{"compound": "K2TaSBr5", "space_group": "I4mm", "method": "EV93", "remark": "doubtful", "directionally averaged hole effective mass (harmonic mean) [m_e]": 1.448}